| compound | space group | theory | remark | result |
|---|---|---|---|---|
| trigonal Rb3OsBr2F6 | P-3m1 | r²SCAN shifted to the HSE06 gap | - | refractive index perpendicular to the c axis at 589 nm 1.64; refractive index along the c axis at 589 nm 1.63 |
| tetragonal ScMgRh4Al2 | P4/mmm | DFT (r2SCAN) | metallic, and in good metals electrons carry most of the heat | electronic part of the thermal conductivity at room temperature derived from the electrical resistivity via the W–F law 160 W/m·K; B/G ratio 1.86; longitudinal elastic wave velocity (vl) 6.23 km s⁻¹; transverse acoustic velocity 3.49 km s⁻¹; vm 3.88 km s⁻¹; TD 476 K; glass limit of κ_lat 1.2 W/m·K |
| orthorhombic Gd2Ir2Be | Immm | DFT (r2SCAN) | - | Fermi-level DOS including spin-orbit effects 0.44 per eV per atom |
| SrAu5Si2 | Immm | DFT (r2SCAN) | - | Im ε_inter at ħω = 0.5 eV 33; Im ε_inter at ħω = 0.75 eV 40; Im ε_inter at ħω = 1 eV 32; Im ε_inter at ħω = 1.25 eV 22; Im ε_inter at ħω = 1.5 eV 22; Im ε_inter at ħω = 2 eV 17 |
| monoclinic FeCo6Pt | C2/m | DFT (r2SCAN) | - | Fermi-level DOS including spin-orbit effects 0.80 per eV per atom; E_coh with spin-orbit coupling 4.71 eV/atom |
| monoclinic C12H13N5O5 | P21 | r²SCAN+rVV10 | - | energy above the ground-state hull 157 meV per atom; atomisation energy per atom 4.99 eV/atom; mass per unit volume 1.64 g/cc |
| monoclinic Au3InGe | P21/m | DFT (r2SCAN) | - | mean atomic volume 20.3 Å³/atom |
| orthorhombic TiNb6Au | Amm2 | DFT (r2SCAN) | - | N(EF) 0.77 per eV per atom |